First-principles data

| crystal | space group | system | method | result |
|---|---|---|---|---|
| TlHoGeCl6 | P312 | - | r²SCAN+rVV10 | splitting of the top two valence bands 1.13 eV |
| Cd2Re2O7 | Fd-3m | - | r2SCAN | closest Re–O contact distance 1.94 Å; closest Cd–O contact distance 2.22 Å |
| NaCuOsO5 | C2/c | - | r²SCAN+U | unsigned quadrupole coupling constant (QCC) of Cu 23.6 MHz; highest-frequency Cu NQR line 12.4 MHz |
| Zr₆AuGa | Pm3̄, cubic | 197Au Mössbauer effect | r2SCAN | Mössbauer quadrupole splitting of gold 0.00 mm/s |
| HfTiMoPt | F4̄3m, cubic | - | r2SCAN | Pt 5d PDOS per atom integrated over occupied states 8.7; barycentre of the filled part of the Pt 5d band referenced to the Fermi energy -4.66 eV |
| Ag₇ZnAl₄ | C2/m, monoclinic | - | r2SCAN | (ρλ)_max (worst transport axis) 13.9 ×10⁻¹⁶ Ω m² |
| K₃SiS₃ | C2/m, monoclinic | - | r²SCAN+rVV10 | bandgap pressure coefficient αP 136 meV/GPa; calculated dE_g/d ln V -3.52 eV; calculated volume deformation potential of the minimum direct band gap -2.95 eV; bulk modulus (K) 26.0 GPa |
| LaRh₅SbP₂ | P4/mmm, tetragonal | 121Sb Mössbauer effect | r2SCAN | δIS (Sb, rel. to InSb) 2.41 mm/s; Sb Mössbauer quadrupole coupling constant e²qQ 1.61 mm/s; principal EFG component Vzz at the Sb site -3.67 ×10²¹ V/m²; ηQ(Sb) 0.00 |